Simulation summary

Q: What does HSE06 with spin–orbit coupling give for electrons in BaBi2Ta2O9 [I4/mmm]?
A: The highest power factor over relaxation time (300 K) is 6.6 ×10¹⁰ W/(m K² s), the highest power factor over relaxation time (600 K) is 16 ×10¹⁰ W/(m K² s) and the highest power factor over relaxation time (900 K) is 24 ×10¹⁰ W/(m K² s).

Q: What does DFT-r2SCAN give for C₄CaMg₃O₁₂ [R32]?
A: The static permittivity is 8.0.

Task: estimate the DFT-r2SCAN result for Be₂P₄SiSn [I-4].
Answer: band gap's slope at 300 K (by vibrations at a fixed lattice) -0.23 meV/K, band gap's zero point shift (by vibrations at a fixed lattice) -78 meV and band gap's shift at 300 K (by vibrations at a fixed lattice) -117 meV

Q: What does r2SCAN+rVV10 give for FeC₆H₂O₄N₂·2H₂O [P-1]?
A: The rms displacement at 298 K (H, a) is 0.183 Å, the rms displacement at 298 K (H, b) is 0.169 Å and the rms displacement at 298 K (H, c) is 0.162 Å.

Task: estimate the r2SCAN+U result for NiO₄V [C2/m] (calculated at 300 K).
Answer: median speed (heat carriers along the best direction) 3.2 km/s and median lifetime (heat carriers along the best direction) 9.7 ps

Task: estimate the DFT-r2SCAN result for indium titanate [Pnma].
Answer: isochoric specific heat at 298 K 0.432 J/(g K)

Task: estimate the HSE06 with spin–orbit coupling result for n-type conduction in ClLi₄N [R-3m].
Answer: highest power factor over relaxation time (300 K) 8.7 ×10¹⁰ W/(m K² s), highest power factor over relaxation time (600 K) 26 ×10¹⁰ W/(m K² s) and highest power factor over relaxation time (900 K) 51 ×10¹⁰ W/(m K² s)

Q: What does DFT-r2SCAN give for F₄Na₂Pd [P2₁/c]?
A: The isochoric specific heat at 298 K is 0.664 J/(g K).